First-principles data

1. Pd4AuSn (C2/m), (110) surface, 14.2 Å film: r2SCAN+D3(BJ)+SOC electronic density of states near the Fermi level (within about 0.2 eV) 0.429 states/eV per atom
2. CoPt2 (I4/mmm): hybrid DFT (HSE06) electronic density of states near the Fermi level (within about 0.2 eV) 0.330 states/eV per atom, spin polarization around the Fermi energy -11.18 %, maximum spin magnetic moment on a single atom 2.404 μB
3. Sc<sub>2</sub>Ni<sub>2</sub>Si (Immm, No. 71): hybrid DFT (HSE06) electronic density of states near the Fermi level (within about 0.2 eV) 0.488 states/eV per atom
4. TiNbMo5 (Fmm2): DFT-PBEsol electronic density of states near the Fermi level (within about 0.2 eV) 0.826 states/eV per atom, Hill shear modulus 93.26 GPa, E<sub>Hill</sub> 246.5 GPa, Hill-averaged Poisson ratio 0.322, longitudinal sound velocity v<sub>l</sub> (polycrystalline) 6.151 km s⁻¹, v<sub>t</sub> (polycrystal) 3.153 km s⁻¹
5. LaScTiIr<sub>2</sub> (I-4m2, No. 119), (100) facet, t<sub>film</sub> = 8.5 Å: DFT (r2SCAN) electronic density of states near the Fermi level (within about 0.2 eV) 0.926 states/eV per atom
6. Hf2Ti2C3N (R-3m), (11-20) surface, 4.7 Å film: DFT-PBEsol electronic density of states near the Fermi level (within about 0.2 eV) 0.428 states/eV per atom
7. La<sub>2</sub>ScGe<sub>2</sub> (P4/mbm, No. 127), (100) facet, t<sub>film</sub> = 7.5 Å: DFT (LDA) electronic density of states near the Fermi level (within about 0.2 eV) 1.292 states/eV per atom
8. MgPtAgGa (F-43m, No. 216): BLYP electronic density of states near the Fermi level (within about 0.2 eV) 0.306 states/eV per atom, average v<sub>F</sub> 10.62 10⁵ m/s
9. Ca<sub>5</sub>Ga (P4/mmm, No. 123), (101) facet, t<sub>film</sub> = 10.9 Å: SCAN+rVV10 electronic density of states near the Fermi level (within about 0.2 eV) 1.010 states/eV per atom
10. Pd<sub>2</sub>AuSn<sub>4</sub> (R-3m, No. 166): hybrid DFT (HSE06) electronic density of states near the Fermi level (within about 0.2 eV) 0.297 states/eV per atom
11. Ag<sub>3</sub>Cu (P6<sub>3</sub>/mmc, No. 194), (0001) facet, t<sub>film</sub> = 9.1 Å: DFT-PBEsol electronic density of states near the Fermi level (within about 0.2 eV) 0.222 states/eV per atom
12. Sc<sub>3</sub>GaO, thin film exposing the (110) face, ~13 Å thick, indexed on the ordered crystal's axes: BEEF-vdW electronic density of states near the Fermi level (within about 0.2 eV) 0.882 states/eV per atom
13. HfNbSnS6 (P312): WC electronic density of states near the Fermi level (within about 0.2 eV) 0.245 states/eV per atom
14. Y<sub>2</sub>Sb (I4/mmm, No. 139): hybrid DFT (HSE06) electronic density of states near the Fermi level (within about 0.2 eV) 0.947 states/eV per atom
15. Nb<sub>2</sub>RhCo (P4/mmm, No. 123), (110) facet, t<sub>film</sub> = 4.0 Å: DFT-PBEsol electronic density of states near the Fermi level (within about 0.2 eV) 1.514 states/eV per atom
16. Hf<sub>4</sub>NbN<sub>4</sub> (I4/m, No. 87): DFT-PBEsol electronic density of states near the Fermi level (within about 0.2 eV) 0.324 states/eV per atom, Hill shear modulus 149.9 GPa, E<sub>Hill</sub> 376.1 GPa, elastic stiffness coefficient c<sub>11</sub> 487.6 GPa, elastic stiffness coefficient c<sub>12</sub> 179.4 GPa, elastic stiffness coefficient c<sub>13</sub> 111.8 GPa